| compound | system | theory | remark | result |
|---|---|---|---|---|
| Si(100)-(2×1), with one Br on each dimer atom | etch step (*Si)2(*SiBr)SiBr + MeOH(g) → (*Si)2(*SiBr)Si(OCH3) + HBr(g) (MeOH replacing Br), 1.18 nm² cell | RPBE//r²SCAN+rVV10 | r2SCAN+rVV10 missed its lab check on barriers | activation barrier relative to the adsorbed reactants 1.73 eV; ΔE‡ measured from the separated reactants 1.80 eV; backward activation energy E$_a$,b (adsorbed products as reference) 1.52 eV; largest forward energy span between any two states of the reaction profile, including desorption 1.80 eV |
| clean Ge(001)-(2×1) apart from the reaction site | reaction SiCl3* → SiCl2* + Cl* (decomposition of an adsorbed fragment; the group's Cl moves to a surface Ge atom that is two bonds from its site, and its Si atom bonds to a surface Ge atom that is two bonds from its site) at the two atoms of one dimer (Ge-SiCl3 and Ge-Cl), lateral cell area of 2.56 nm² | HSE06-D3(BJ)//r²SCAN+rVV10 | r2SCAN+rVV10 missed its lab check on barriers; a state with two lone dangling bonds may have a lower, spin-polarized form; the saddle may be that of another motion | ΔE‡ (largest minimum-to-saddle-point energy rise) 1.26 eV; reverse reaction barrier, largest minimum-to-saddle-point rise 0.77 eV |
| α-cristobalite SiO$_2$(101) surface with 4.9 single silanol groups/nm² | reaction Ge-O-H* + LaCp3 → Ge-O-La(C5H5)2* + CpH (next cycle's ligand exchange; following O-H* + GeCl4 → O-GeCl3* + HCl and then O-GeCl3* + H2O → O-GeCl2(OH)* + HCl and then O-GeCl2(OH)* + H2O → O-GeCl(OH)2* + HCl and then O-GeCl(OH)2* + H2O → O-Ge(OH)3* + HCl; the grafted Ge is bonded to one O of the surface), lateral cell size 1.63 nm² | rev-vdW-DF2//r²SCAN+rVV10 | r2SCAN+rVV10 missed its lab check on barriers | energy barrier relative to the adsorbed reactants 0.54 eV; E(TS) − E(separated reactants) -0.76 eV; reverse energy barrier from the product state before desorption 0.37 eV; maximum rise in energy from any state to a later one on the full reaction and desorption profile 0.86 eV |
| YF$_3$(010) | ligand transfer F* + Si(CH3)4 → CH3* + SiF(CH3)3, which hands CH3 to a top Y atom (originally bonded to 8 F), A = 1.66 nm² per surface cell | HSE06-D3(BJ)//r²SCAN+rVV10 | r2SCAN+rVV10 missed its lab check on barriers | activation barrier relative to the adsorbed state 2.29 eV; energy of the TS referenced to the separated reactants 1.80 eV; transition-state energy relative to the adsorbed products 1.30 eV; effective activation energy E$_a$,eff (largest uphill climb from any state to a later one, desorption included) 2.29 eV |
| amorphous Si$_2$N$_2$O with NH$_2$, OH and NH surface densities of 1.7, 3.4 and 3.4 nm⁻², respectively | etch step (*NH)2(*O)SiF + HF(g) + NH3(g) → (*NH)2SiF2 + *OH + NH3(g) (HF breaking the Si-O back bond, with NH3 as the proton's relay), Si site with initial bond lengths Si–F 1.59 Å, Si–O 1.64 Å, Si–N 1.69 and 1.71 Å, 1.64 Å bond cleaved, 1.18 nm² cell | r²SCAN+rVV10 | this method missed its lab check on barriers; a proton is already shared or passed in the adsorbed state; its edge-sharing tetrahedra may be unusually reactive; one patch of a glass that a learned potential made; one site of one small amorphous model; the surface is metastable, as it has a lower form | activation barrier relative to the adsorbed reactants 1.12 eV |
| amorphous GeS2 | reaction S-S + HCl → S-Cl + H-S of one molecule with one S-S bond, at the bond with the lowest transition state found | rev-vdW-DF2 on r²SCAN+rVV10 geometries | barely checked against measurements; a learned potential made the glass; probably about 0.2 eV too low, to judge by coupled cluster on molecules; the molecule may have easier ways to react; a higher saddle may lie on the way | E$_{TS}$ − E(lowest state of the molecule beside the bond) 1.05 eV |
| 2×1-reconstructed Ge(001), otherwise H-terminated | reaction Si2H6(g) → SiH3* + SiH3* (dissociative adsorption; SiH3 goes to the Ge atom and SiH3 to the Ga atom) at the two atoms of one dimer (bare Ge and bare Ga), lateral cell area of 2.56 nm² | HSE06-D3(BJ)//r²SCAN+rVV10 with a ωB97M-V cluster correction | r2SCAN+rVV10 missed its lab check on barriers | activation barrier relative to the adsorbed state 0.80 eV; apparent barrier referenced to separated reactants 0.30 eV; effective energy barrier (largest climb from any state to any later state on the path) 0.80 eV |
| bare TiN(100) surface | reaction SiCl4 → SiCl3* + Cl* (dissociative adsorption), lateral cell area of 1.16 nm² | r²SCAN+rVV10 | this method missed its lab check on barriers | activation barrier relative to the adsorbed state 0.25 eV; apparent barrier referenced to separated reactants -1.93 eV; backward reaction barrier 0.52 eV |
| α-phase Al$_2$O$_3$(0001) surface after hydroxylation, with an areal density of bridging OH of 15.3 nm⁻² | reaction O-AlBr2* + H2O → O-AlBr(OH)* + HBr (co-reactant's ligand exchange; following O-H* + AlBr3 → O-AlBr2* + HBr; the grafted Al is bonded to one O and two OH of the surface), lateral cell area of 1.37 nm² | r²SCAN+rVV10 | this method missed its lab check on barriers; a lower path may exist; the saddle may be that of another motion | activation barrier relative to the adsorbed state 0.61 eV; apparent barrier referenced to separated reactants -0.22 eV; reverse barrier (from the adsorbed state) 0.32 eV |
| clean GaAs(111)A-2×2 | reaction H2O(g) → OH* + H* (dissociative adsorption; OH goes to the Ga atom and H to the As atom) at two bonded surface atoms (bare Ga and bare As), 1.66 nm² cell | HSE06-D3(BJ)//r²SCAN+rVV10 | r2SCAN+rVV10 missed its lab check on barriers | activation barrier relative to the adsorbed state 1.36 eV; apparent barrier referenced to separated reactants 0.89 eV; backward reaction barrier 1.03 eV |
| Si0.5Ge0.5(100)-(2×1), with one H on each dimer atom | etch step H2O2(g) → H2O (near the surface, with no covalent bond to it) + O (on a further Si and a further Si), with the surface's Si-Si parted (the first reaction of H2O2 near the Si-Ge back bond of (*Ge)2(*GeH)SiH), near the site: one Ge that starts bonded to Si at 2.39, Si at 2.40, Si at 2.44 and Ge at 2.45 Å, 1.22 nm² cell | HSE06-D3(BJ)//r²SCAN+rVV10 | r2SCAN+rVV10 missed its lab check on barriers; another bond may react more easily; one random arrangement of the alloy | activation barrier relative to the adsorbed reactants 1.13 eV; ΔE‡ measured from the separated reactants 0.85 eV; ΔE‡_rev 5.69 eV; overall reaction barrier, taken as the greatest climb from any state to one after it 1.13 eV |
| hydroxylated MgO(111), with 13.1 bridging OH per nm² | reaction O-H* + O-Mg(EtCp)* → (O)2Mg* + EtCpH (later ligand exchange; following O-H* + Mg(EtCp)2 → O-Mg(EtCp)* + EtCpH; the grafted Mg is bonded to one O and two OH of the surface), lateral cell size 0.91 nm² | r²SCAN+rVV10 | this method missed its lab check on barriers; no saddle was found | energy barrier 2.81 eV |
| pristine (110) facet of InP | reaction SiH4(g) → SiH3* + H* (dissociative adsorption; SiH3 goes to the P atom and H to the In atom) at two top atoms that face each other across a trough (bare In and bare P), lateral cell size 1.47 nm² | HSE06-D3(BJ)//r²SCAN+rVV10 | r2SCAN+rVV10 missed its lab check on barriers | energy barrier relative to the adsorbed reactants 0.32 eV; E(TS) − E(separated reactants) -0.13 eV; ΔE‡_rev 0.35 eV; overall E$_a$ (max. rise from any state to a later state) 0.32 eV |
| otherwise H-terminated diamond (110) surface | reaction B(CH3)3(g) → B(CH3)2* + CH3* (dissociative adsorption) at two bonded surface atoms (bare C and bare C), lateral cell area of 1.07 nm² | RPBE//r²SCAN+rVV10 | r2SCAN+rVV10 missed its lab check on barriers; a higher saddle may lie on the way | activation barrier relative to the adsorbed state 1.94 eV; apparent barrier referenced to separated reactants 2.22 eV; backward reaction barrier 1.30 eV; effective energy barrier (largest climb from any state to any later state on the path) 2.22 eV |
| 2×2-reconstructed InN(0001) surface with N adatoms and H coverage | reaction GeH4(g) + H* → GeH3* + H2(g) (exchange with a surface group; the molecule's H atom bonds to the surface group's H atom, and the rest of the molecule stays on the surface) at a surface N adatom, lateral cell area of 1.30 nm² | HSE06-D3(BJ)//r²SCAN+rVV10 | not checked against measurements | ΔE‡ (largest minimum-to-saddle-point energy rise) 1.59 eV; apparent barrier referenced to separated reactants 1.11 eV; reverse reaction barrier measured from an intermediate 2.33 eV; maximum uphill energy along the full pathway through desorption, from any state to any later one 1.59 eV |
| β-Si$_3$N$_4$(0001) with surface group densities of 6.0 nm⁻² for NH$_2$ and 6.0 nm⁻² for NH | etch step (*N)2(*NH)Ti(NH2) + HF(g) + H2O(g) → (*N)2(*NH)TiF + H2O(g) + NH3(g) (HF replacing NH2, with H2O as the proton's relay; Ti in place of the reacting Si atom), 1.50 nm² slab model | rev-vdW-DF2//r²SCAN+rVV10 | r2SCAN+rVV10 missed its lab check on barriers; a higher saddle may lie on the way; a proton is already shared or passed in the adsorbed state | activation barrier relative to the adsorbed reactants 0.48 eV |